Within rev-vdW-DF2, solid Y(hfac)3(C4H6N2)2 (C4H6N2 has SMILES Cn1ccnc1) (molecular crystal, space group C2/c, 2 formula units per primitive cell, hypothetical packing copied from the Dy analogue, an ordered model of a disordered crystal) (remark: this method missed its lab check on differences between like compounds) is found to have a change in zero-point energy on sublimation of -6.8 kJ/mol.

Within rev-vdW-DF2, solid Ti(C5H4tBu)(C5H7N2)Cl2 (C5H7N2 has SMILES Cc1cc(C)[n-]n1) (molecular crystal, sp. gr. P-1, Z(primitive) = 2) (remark: this method missed its lab check on differences between like compounds) is found to have a change in zero-point energy on sublimation of -4.4 kJ/mol.

Within rev-vdW-DF2, solid C16H36N2O2Sb2 (SMILES CC(C)(C)[O][Sb]12=[Sb]([O]C(C)(C)C)([N]1C(C)(C)C)[N]2C(C)(C)C) (molecular crystal, space group P21/c, 2 formula units per primitive cell) (remark: this method missed its lab check on differences between like compounds) is found to have a change in zero-point energy on sublimation of -1.4 kJ/mol.